Calculated properties

PBEsol ΔSCF on r2SCAN+rVV10 geometries predicts that a surface Ge atom (bonded to 3 Ge, and to Co of the adsorbate; 0.5 Å below the adsorbate-free surface's top heavy atom) beside intact adsorbed CoCp(CO)2 on pristine p(2×2)-reconstructed Ge(100) with buckled dimers (coverage 0.78 per nm²) (remark: its lab check passed, but had no case like this; a 3p hole stands in for the 3d one) has a Ge 3d5/2 binding energy (referenced to the vacuum level of the adsorbate-free surface, calibrated to one measured line) of 33.87 eV and a Ge 3d5/2 binding energy shift relative to the substrate peak of 0.05 eV.